Computed values

* Al2As2BiIn2Sb (Pmm2, No. 25): HSE06 (remark: doubtful: the step to a band edge, which was taken from another method's bands, may not hold here) calculated electronic band gap 0.00 eV
* ordered Mo0.75W0.25S2 (Imm2, No. 44): PBE+D3(BJ) calculated electronic band gap 0.80 eV